LaYCl6 [P-3] by r²SCAN → computed bandgap energy 4.33 eV
Cu3SnSe2S2 [No. 31] by GGA-PBE → computed bandgap energy 0.00 eV